First-principles data

compound; symmetry; theory; result
AlAuZr2; P4/mmm, #123; r²SCAN; "imaginary part of the interband dielectric function at 0.5 eV 52; imaginary part of the interband dielectric function at 0.75 eV 35; imaginary part of the interband dielectric function at 1 eV 37; imaginary part of the interband dielectric function at 1.25 eV 35; imaginary part of the interband dielectric function at 1.5 eV 20; imaginary part of the interband dielectric function at 2 eV 20"
AgMg4Ca; Pmma, #51; r²SCAN; "imaginary part of the interband dielectric function at 3 eV 3.9; imaginary part of the interband dielectric function at 5 eV 1.8"
Zn6PdIr; Pmm2, #25; r²SCAN; "imaginary part of the interband dielectric function at 0.5 eV 55; imaginary part of the interband dielectric function at 0.75 eV 46; imaginary part of the interband dielectric function at 1 eV 33; imaginary part of the interband dielectric function at 1.25 eV 25; imaginary part of the interband dielectric function at 1.5 eV 23; imaginary part of the interband dielectric function at 2 eV 16"
AlCu2YGe; I4mm, #107; r²SCAN; "imaginary part of the interband dielectric function at 0.5 eV 15; imaginary part of the interband dielectric function at 0.75 eV 15; imaginary part of the interband dielectric function at 1 eV 26; imaginary part of the interband dielectric function at 1.25 eV 18; imaginary part of the interband dielectric function at 1.5 eV 15; imaginary part of the interband dielectric function at 2 eV 13"
Be5Co; F-43m, #216; r²SCAN; "imaginary part of the interband dielectric function at 0.5 eV 54; imaginary part of the interband dielectric function at 0.75 eV 15; imaginary part of the interband dielectric function at 1 eV 9.8; imaginary part of the interband dielectric function at 1.25 eV 6.6; imaginary part of the interband dielectric function at 1.5 eV 11; imaginary part of the interband dielectric function at 2 eV 16"
La2B3C2; P2/m; r²SCAN; "imaginary part of the interband dielectric function at 0.5 eV 25; imaginary part of the interband dielectric function at 0.75 eV 23; imaginary part of the interband dielectric function at 1 eV 24; imaginary part of the interband dielectric function at 1.25 eV 19; imaginary part of the interband dielectric function at 1.5 eV 16; imaginary part of the interband dielectric function at 2 eV 13"
YLa3As4; Cmmm, #65; r2SCAN+rVV10; "imaginary part of the interband dielectric function at 3 eV 9.0; imaginary part of the interband dielectric function at 5 eV 8.0"
Pd4AgB; Immm; r²SCAN; "imaginary part of the interband dielectric function at 0.5 eV 76; imaginary part of the interband dielectric function at 0.75 eV 75; imaginary part of the interband dielectric function at 1 eV 48; imaginary part of the interband dielectric function at 1.25 eV 34; imaginary part of the interband dielectric function at 1.5 eV 26; imaginary part of the interband dielectric function at 2 eV 20"
AlRu2P; P4/mmm, #123; r²SCAN; "imaginary part of the interband dielectric function at 3 eV 23; imaginary part of the interband dielectric function at 5 eV 7.9"
AgPt6Sb; Fm-3m, #225; r²SCAN; "imaginary part of the interband dielectric function at 3 eV 18; imaginary part of the interband dielectric function at 5 eV 7.1"
Bi3In8Ba3; Immm, #71; r2SCAN+rVV10; "imaginary part of the interband dielectric function at 0.5 eV 77; imaginary part of the interband dielectric function at 0.75 eV 59; imaginary part of the interband dielectric function at 1 eV 46; imaginary part of the interband dielectric function at 1.25 eV 39; imaginary part of the interband dielectric function at 1.5 eV 34; imaginary part of the interband dielectric function at 2 eV 20"
TaNbAl6; P4/mmm; r²SCAN; "imaginary part of the interband dielectric function at 0.5 eV 7.9; imaginary part of the interband dielectric function at 0.75 eV 11; imaginary part of the interband dielectric function at 1 eV 12; imaginary part of the interband dielectric function at 1.25 eV 13; imaginary part of the interband dielectric function at 1.5 eV 15; imaginary part of the interband dielectric function at 2 eV 31"